Calculated properties

6R-tantalum(IV) selenide, freestanding sheet, 4 layers thick
functional: PBE
density of states within about 0.2 eV of the Fermi level: 0.643 states/eV per atom

GaAl [R-3m, rhombohedral]
functional: PBE
lattice constant a: 2.914 Å
lattice constant c: 14.39 Å

(100) CoMoGe₂ surface [P2₁, monoclinic], t_film = 4.8 Å
functional: PBEsol
work function: 4.78 eV

In₃Ga₃Al₂As₈ [Pm, monoclinic]
functional: r2SCAN+D3(BJ)
remark: doubtful: it includes the strain energy of another functional's geometry
energy of formation: -0.43 eV/atom

Sb₄SSe₂Te₃ [Cm, monoclinic], freestanding sheet, 3 layers thick
functional: r2SCAN+D4
calculated smallest direct gap: 0.338 eV

Sn₂Si₃Ge₅ [Imm2, orthorhombic]
functional: PET-OMat-S (machine-learned potential)
energy of formation: 0.06 eV/atom

(11-20) SrCaCu₂Sb₂ surface [P-3m1, trigonal], t_film = 9.0 Å
functional: PBE
mean distance to the nearest neighbour: 2.788 Å
distance between the film's outermost nuclei: 6.987 Å
shortest distance between two atoms: 2.610 Å

(010) TiCoSi surface [Pnma, orthorhombic], t_film = 5.5 Å
functional: PBE
work function: 4.46 eV

spinel CdGa2O4 [Fd-3m], Si substituting for Ga, 1 in 8
functional: PET-OMat-S (machine-learned potential)
substitution energy: -0.85 eV

(001) pyrite-type platinum diphosphide surface [Pa-3, cubic], t_film = 8.6 Å
functional: LDA
work function: 5.49 eV

(110) TiNi₂AuZn₂ surface [P4mm, tetragonal], t_film = 8.4 Å
functional: PBE
mean distance to the nearest neighbour: 2.507 Å
distance between the film's outermost nuclei: 6.683 Å
shortest distance between two atoms: 2.410 Å

NiCu2Al [R-3m], (11-20) surface, 3.9 Å film
functional: r²SCAN
calculated band gap: 0.00 eV

(001) NiAsSe surface [P2₁3, cubic], t_film = 5.9 Å
functional: PBE
density of states within about 0.2 eV of the Fermi level: 0.814 states/eV per atom

(100) In₂GaAs₃ surface [I-4m2, tetragonal], t_film = 8.4 Å
functional: HSEsol
calculated smallest direct gap: 1.503 eV

(11-20) Sn₂SSe surface [R-3m, rhombohedral], t_film = 4.2 Å
functional: PBE
electron affinity: 3.53 eV

Rb₄MoS₄ [P-43m, cubic]
functional: r2SCAN+rVV10
net moment: 0.22 μB/atom

TaNbC₂ [P4/mmm, tetragonal]
functional: PBE
density: 11.00 g/cm³
mean distance to the nearest neighbour: 2.240 Å
mean distance from Ta to its 6 nearest neighbours: 2.240 Å
mean distance from Nb to its 6 nearest neighbours: 2.240 Å

(010) monoclinic hafnium(IV) oxide surface [P2₁/c, monoclinic], t_film = 10.3 Å
functional: PBE
electron affinity: 1.87 eV
measured: HfO2 (phase not stated): electron affinity = 2.7 eV

HfCoNiSi2 [I-4m2], (100) surface, 3.7 Å film
functional: vdW-DF-cx
work function: 4.30 eV

CrTaO4 [Cmmm]
functional: PBE
net moment: 0.50 μB/atom

Ga₂SeS [P6₃mc, hexagonal], freestanding sheet, 4 layers thick
functional: PBE+D3(BJ)
remark: doubtful
electron affinity: 4.77 eV

HfZrSiGeO₈ [I-4m2, tetragonal], neutral oxygen-site vacancy (next to 1 Ge), supercell size: 36 atoms
functional: HSE06@PBE
calculated widest gap near the Fermi level: 4.774 eV
calculated gap between filled and empty levels: 4.774 eV

ScGaN₂ [R-3m, rhombohedral], zinc replacing gallium, biaxial ε_∥ = +1% in (0001) ({111} in cubic indices), 1/7 substitution
functional: PBE
substitution energy: 1.44 eV

zinc zirconate (ZnZrO₃) [R3c, rhombohedral], (11-20) slab, t_film = 5.3 Å
functional: PBEsol
mean distance to the nearest neighbour: 1.951 Å
distance between the film's outermost nuclei: 4.601 Å
shortest distance between two atoms: 1.840 Å